At the DFT-r2SCAN level, vacancy-assisted germanium migration in Pd$_{2}$Si (P$\bar{6}$2m) (substitutional on the Pd site, paired with a Pd vacancy, chemical potentials limited by the elemental phases or spontaneous vacancy formation, competing compounds neglected) (remark: this method missed its lab check; diffusion in real samples may be far faster) shows an E$_{a}$ for diffusion, equilibrium c$_{v}$, Pd-rich of 2.11 eV and an E$_{a}$ for diffusion, equilibrium c$_{v}$, Si-rich of 1.07 eV. According to RPBE on r²SCAN geometries, V migration by the vacancy mechanism in Ta2C (P-3m1) (on Ta's site, paired with a vacancy of Ta, rich limits set by the pure elements or spontaneous vacancies, ignoring other compounds) (remark: the same calculation in r2SCAN missed its lab check; diffusion in real samples may be far faster) has an E$_{a}$ for diffusion, equilibrium c$_{v}$, Ta-rich of 8.23 eV and an E$_{a}$ for diffusion, equilibrium c$_{v}$, C-rich of 7.24 eV. At the DFT-r2SCAN level, vacancy-assisted platinum migration in Al$_{3}$Ni$_{2}$ (P$\bar{3}$m1) (substitutional on the Al site, paired with an Al vacancy, chemical potentials limited by the elemental phases or spontaneous vacancy formation, competing compounds neglected) (remark: this method missed its lab check; an upper bound; diffusion in real samples may be far faster) shows an E$_{a}$ for diffusion, equilibrium c$_{v}$, Ni-rich of 3.19 eV and an E$_{a}$ for diffusion, equilibrium c$_{v}$, Al-rich of 4.26 eV. At the DFT-r2SCAN level, vacancy-assisted manganese migration in IrO$_{2}$ (P4$_{2}$/mnm) (substitutional on the Ir site, paired with an Ir vacancy, chemical potentials limited by the elemental phases or spontaneous vacancy formation, competing compounds neglected) (remark: this method missed its lab check; a saddle isn't fully relaxed; a lower path may be missing; diffusion in real samples may be far faster) shows an E$_{a}$ for diffusion, equilibrium c$_{v}$, Ir-rich of 8.41 eV and an E$_{a}$ for diffusion, equilibrium c$_{v}$, O-rich of 5.56 eV. At the RPBE on r²SCAN geometries level, vacancy-assisted manganese migration in TiB$_{2}$ (P6/mmm) (substitutional on the Ti site, paired with a Ti vacancy, chemical potentials limited by the elemental phases or spontaneous vacancy formation, competing compounds neglected) (remark: the same calculation in r2SCAN missed its lab check; may not be converged with the cell's size; diffusion in real samples may be far faster) shows an E$_{a}$ for diffusion, equilibrium c$_{v}$, Ti-rich of 9.97 eV and an E$_{a}$ for diffusion, equilibrium c$_{v}$, B-rich of 6.87 eV. According to DFT-r2SCAN, vacancy-assisted vanadium migration in AlNi (Pm$\bar{3}$m) (substitutional on the Al site, paired with an Al vacancy, chemical potentials limited by the elemental phases or spontaneous vacancy formation, competing compounds neglected) (remark: this method missed its lab check; diffusion in real samples may be far faster) has an E$_{a}$ for diffusion, equilibrium c$_{v}$, Ni-rich of 2.99 eV and an E$_{a}$ for diffusion, equilibrium c$_{v}$, Al-rich of 4.05 eV. According to RPBE on r²SCAN geometries, Li migration by the vacancy mechanism in Ti2AlC (P63/mmc) (on Al's site, paired with a vacancy of Al) (remark: the same calculation in r2SCAN missed its lab check; a structure wasn't relaxed in its final electronic state; diffusion in real samples may be far faster) has an E$_{a}$ for diffusion, equilibrium c$_{v}$, vs. bulk Al of 3.52 eV. At the optB86b-vdW on r²SCAN geometries level, vacancy-assisted iridium migration in RhSi (Pnma) (from Ir_Si plus V_Si, ground-state pair has Ir moved to the Rh sublattice, lattice parameters b < a < c, rich-limit chemical potentials from the elements or vanishing vacancy formation energy, competing compounds neglected) (remark: the same calculation in r2SCAN missed its lab check; may not be converged with the cell's size; diffusion in real samples may be far faster) shows an E$_{a}$ for diffusion, equilibrium c$_{v}$, Rh-rich of 1.70 eV and an E$_{a}$ for diffusion, equilibrium c$_{v}$, Si-rich of 3.27 eV. At the DFT-r2SCAN level, Ga migration by the vacancy mechanism in Mo3Al (Pm-3n) (starting from Ga on Mo's site and a vacancy of Mo, whose lowest pair has Ga moved to Al's site, rich limits set by the pure elements or spontaneous vacancies, ignoring other compounds) (remark: this method missed its lab check; an upper bound; diffusion in real samples may be far faster) shows an E$_{a}$ for diffusion, equilibrium c$_{v}$, Mo-rich of 5.57 eV and an E$_{a}$ for diffusion, equilibrium c$_{v}$, Al-rich of 5.23 eV. According to optB86b-vdW on r²SCAN geometries, vacancy-assisted rhodium migration in Hf (P6$_{3}$/mmc) (substituting for Hf, as a complex with a vacant Hf site) (remark: the same calculation in r2SCAN missed its lab check on differences between solutes) has a Q with thermal equilibrium vacancies of 2.94 eV and an activation energy for diffusion with a frozen-in vacancy concentration of 0.62 eV. According to RPBE on r²SCAN geometries, vacancy-assisted potassium migration in Zr (P6$_{3}$/mmc) (substituting for Zr, as a complex with a vacant Zr site) (remark: the same calculation in r2SCAN missed its lab check on differences between solutes) has a Q with thermal equilibrium vacancies of 2.40 eV and an activation energy for diffusion with a frozen-in vacancy concentration of 0.35 eV. According to optB86b-vdW on r²SCAN geometries, vacancy-assisted rhenium migration in Ti$_{2}$CN (I4$_{1}$/amd) (ordered alloy, substitutional on the Ti site, paired with a Ti vacancy) (remark: the same calculation in r2SCAN missed its lab check; diffusion in real samples may be far faster) has an E$_{a}$ for diffusion, equilibrium c$_{v}$, vs. bulk Ti of 9.77 eV. According to optB86b-vdW on r²SCAN geometries, vacancy-assisted zirconium migration in AlRh (Pm$\bar{3}$m) (substitutional on the Rh site, paired with a Rh vacancy, chemical potentials limited by the elemental phases or spontaneous vacancy formation, competing compounds neglected) (remark: the same calculation in r2SCAN missed its lab check; may not be converged with the cell's size; an upper bound; diffusion in real samples may be far faster) has an E$_{a}$ for diffusion, equilibrium c$_{v}$, Rh-rich of 5.01 eV and an E$_{a}$ for diffusion, equilibrium c$_{v}$, Al-rich of 3.27 eV. According to RPBE on r²SCAN geometries, Ca migration by the vacancy mechanism in MoSi2 (I4/mmm) (on Si's site, paired with a vacancy of Si, rich limits set by the pure elements or spontaneous vacancies, ignoring other compounds) (remark: the same calculation in r2SCAN missed its lab check; may not be converged with the cell's size; diffusion in real samples may be far faster) has an E$_{a}$ for diffusion, equilibrium c$_{v}$, Mo-rich of 1.79 eV and an E$_{a}$ for diffusion, equilibrium c$_{v}$, Si-rich of 2.48 eV. According to RPBE on r²SCAN geometries, Hf migration by the vacancy mechanism in Ag (Fm-3m) (on Ag's site, paired with a vacancy of Ag) (remark: the same calculation in r2SCAN missed its lab check on differences between solutes) has a Q with thermal equilibrium vacancies of 1.54 eV and an activation energy for diffusion with a frozen-in vacancy concentration of 0.90 eV. At the PBEsol on r²SCAN geometries level, Pt migration by the vacancy mechanism in OsAl (Pm-3m) (on Os's site, paired with a vacancy of Os, rich limits set by the pure elements or spontaneous vacancies, ignoring other compounds) (remark: the same calculation in r2SCAN missed its lab check; an upper bound; diffusion in real samples may be far faster) shows an E$_{a}$ for diffusion, equilibrium c$_{v}$, Os-rich of 4.38 eV and an E$_{a}$ for diffusion, equilibrium c$_{v}$, Al-rich of 3.68 eV. According to optB86b-vdW on r²SCAN geometries, vacancy-assisted yttrium migration in Mo$_{3}$Si (Pm$\bar{3}$n) (substitutional on the Mo site, paired with a Mo vacancy, chemical potentials limited by the elemental phases or spontaneous vacancy formation, competing compounds neglected) (remark: the same calculation in r2SCAN missed its lab check; diffusion in real samples may be far faster) has an E$_{a}$ for diffusion, equilibrium c$_{v}$, Mo-rich of 4.74 eV and an E$_{a}$ for diffusion, equilibrium c$_{v}$, Si-rich of 4.33 eV. At the optB86b-vdW on r²SCAN geometries level, vacancy-assisted vanadium migration in AlSc (Pm$\bar{3}$m) (substitutional on the Al site, paired with an Al vacancy, chemical potentials limited by the elemental phases or spontaneous vacancy formation, competing compounds neglected) (remark: the same calculation in r2SCAN missed its lab check; the whole cell distorts, so it may depend on the cell's size; an upper bound; diffusion in real samples may be far faster) shows an E$_{a}$ for diffusion, equilibrium c$_{v}$, Sc-rich of 3.19 eV and an E$_{a}$ for diffusion, equilibrium c$_{v}$, Al-rich of 4.14 eV. According to PBEsol on r²SCAN geometries, Sb migration by the vacancy mechanism in TaN (P-6m2) (on N's site, paired with a vacancy of N, rich limits set by the pure elements or spontaneous vacancies, ignoring other compounds) (remark: the same calculation in r2SCAN missed its lab check; a structure wasn't relaxed in its final electronic state; diffusion in real samples may be far faster) has an E$_{a}$ for diffusion, equilibrium c$_{v}$, Ta-rich of 6.38 eV and an E$_{a}$ for diffusion, equilibrium c$_{v}$, N-rich of 9.05 eV. At the DFT-r2SCAN level, vacancy-assisted sodium migration in Ni$_{3}$Si (Pm$\bar{3}$m) (substitutional on the Ni site, paired with a Ni vacancy, chemical potentials limited by the elemental phases or spontaneous vacancy formation, competing compounds neglected) (remark: this method missed its lab check; an upper bound; diffusion in real samples may be far faster) shows an E$_{a}$ for diffusion, equilibrium c$_{v}$, Ni-rich of 2.41 eV and an E$_{a}$ for diffusion, equilibrium c$_{v}$, Si-rich of 1.83 eV. At the optB86b-vdW on r²SCAN geometries level, vacancy-assisted scandium migration in AlRu (Pm$\bar{3}$m) (substitutional on the Al site, paired with an Al vacancy, chemical potentials limited by the elemental phases or spontaneous vacancy formation, competing compounds neglected) (remark: the same calculation in r2SCAN missed its lab check; a structure wasn't relaxed in its final electronic state; an upper bound; the vacancy wasn't relaxed in its final electronic state; diffusion in real samples may be far faster) shows an E$_{a}$ for diffusion, equilibrium c$_{v}$, Ru-rich of 5.43 eV and an E$_{a}$ for diffusion, equilibrium c$_{v}$, Al-rich of 6.69 eV. At the DFT-r2SCAN level, vacancy-assisted germanium migration in VN (P$\bar{6}$m2) (substitutional on the N site, paired with a N vacancy, chemical potentials limited by the elemental phases or spontaneous vacancy formation, competing compounds neglected) (remark: this method missed its lab check; a structure wasn't relaxed in its final electronic state; diffusion in real samples may be far faster) shows an E$_{a}$ for diffusion, equilibrium c$_{v}$, V-rich of 4.32 eV and an E$_{a}$ for diffusion, equilibrium c$_{v}$, N-rich of 7.03 eV. According to PBEsol on r²SCAN geometries, vacancy-assisted palladium migration in Ti$_{2}$N (P4$_{2}$/mnm) (substitutional on the Ti site, paired with a Ti vacancy, chemical potentials limited by the elemental phases or spontaneous vacancy formation, competing compounds neglected) (remark: the same calculation in r2SCAN missed its lab check; diffusion in real samples may be far faster) has an E$_{a}$ for diffusion, equilibrium c$_{v}$, Ti-rich of 5.86 eV and an E$_{a}$ for diffusion, equilibrium c$_{v}$, N-rich of 3.65 eV. At the PBEsol on r²SCAN geometries level, vacancy-assisted cadmium migration in Al$_{3}$Nb (I4/mmm) (substitutional on the Al site, paired with an Al vacancy, chemical potentials limited by the elemental phases or spontaneous vacancy formation, competing compounds neglected) (remark: the same calculation in r2SCAN missed its lab check; diffusion in real samples may be far faster) shows an E$_{a}$ for diffusion, equilibrium c$_{v}$, Nb-rich of 2.75 eV and an E$_{a}$ for diffusion, equilibrium c$_{v}$, Al-rich of 3.31 eV. According to DFT-r2SCAN, vacancy-assisted molybdenum migration in AlV$_{2}$C (P6$_{3}$/mmc) (substituting for Al, as a complex with a vacant Al site) (remark: this method missed its lab check; diffusion in real samples may be far faster) has an E$_{a}$ for diffusion, equilibrium c$_{v}$, vs. bulk Al of 4.34 eV. According to DFT-r2SCAN, V$_\text{Si}$ migration in ZrSi$_{2}$ (Cmcm) (self-diffusion, cell axes ordered c < a < b, chemical potentials bounded by the elemental phases or by the onset of spontaneous vacancy formation, other compounds not considered) (remark: this method missed its lab check; diffusion in real samples may be far faster) has an E$_{a}$ for diffusion, equilibrium c$_{v}$, Zr-rich of 1.35 eV and an E$_{a}$ for diffusion, equilibrium c$_{v}$, Si-rich of 2.14 eV. According to PBEsol on r²SCAN geometries, vacancy-assisted zirconium migration in IrSi (Pnma) (Ir-site species + V_Ir pair, cell setting b < a < c, chemical-potential range cut off by elemental precipitation or spontaneous vacancies, stability against other compounds not imposed) (remark: the same calculation in r2SCAN missed its lab check; may not be converged with the cell's size; diffusion in real samples may be far faster) has an E$_{a}$ for diffusion, equilibrium c$_{v}$, Ir-rich of 4.05 eV and an E$_{a}$ for diffusion, equilibrium c$_{v}$, Si-rich of 2.59 eV. According to optB86b-vdW on r²SCAN geometries, La migration by the vacancy mechanism in Ti3SiC2 (P63/mmc) (on Si's site, paired with a vacancy of Si) (remark: the same calculation in r2SCAN missed its lab check; diffusion in real samples may be far faster) has an E$_{a}$ for diffusion, equilibrium c$_{v}$, vs. bulk Si of 3.06 eV. According to DFT-r2SCAN, vacancy-assisted gallium migration in Al$_{3}$Ru$_{2}$ (I4/mmm) (substitutional on the Ru site, paired with a Ru vacancy, chemical potentials limited by the elemental phases or spontaneous vacancy formation, competing compounds neglected) (remark: this method missed its lab check; an upper bound; diffusion in real samples may be far faster) has an E$_{a}$ for diffusion, equilibrium c$_{v}$, Ru-rich of 5.58 eV and an E$_{a}$ for diffusion, equilibrium c$_{v}$, Al-rich of 3.66 eV. At the PBEsol on r²SCAN geometries level, vacancy-assisted germanium migration in Ni$_{2}$Si (Pnma) (Ni-site species + V_Ni pair, cell setting b < a < c, chemical-potential range cut off by elemental precipitation or spontaneous vacancies, stability against other compounds not imposed) (remark: the same calculation in r2SCAN missed its lab check; diffusion in real samples may be far faster) shows an E$_{a}$ for diffusion, equilibrium c$_{v}$, Ni-rich of 2.15 eV and an E$_{a}$ for diffusion, equilibrium c$_{v}$, Si-rich of 1.21 eV. According to optB86b-vdW on r²SCAN geometries, vacancy-assisted scandium migration in CoSi$_{2}$ (Fm$\bar{3}$m) (initial Sc substitution on the Co sublattice with an Co vacancy, most stable pair places Sc on a Si site, chemical-potential bounds set by the pure elements or zero vacancy formation energy, no other compounds considered) (remark: the same calculation in r2SCAN missed its lab check; diffusion in real samples may be far faster) has an E$_{a}$ for diffusion, equilibrium c$_{v}$, Co-rich of 2.84 eV and an E$_{a}$ for diffusion, equilibrium c$_{v}$, Si-rich of 1.49 eV. According to DFT-r2SCAN, vacancy-assisted gallium migration in Ta$_{2}$N (P$\bar{3}$1m) (substitutional on the Ta site, paired with a Ta vacancy, chemical potentials limited by the elemental phases or spontaneous vacancy formation, competing compounds neglected) (remark: this method missed its lab check; diffusion in real samples may be far faster) has an E$_{a}$ for diffusion, equilibrium c$_{v}$, Ta-rich of 5.74 eV and an E$_{a}$ for diffusion, equilibrium c$_{v}$, N-rich of 4.20 eV.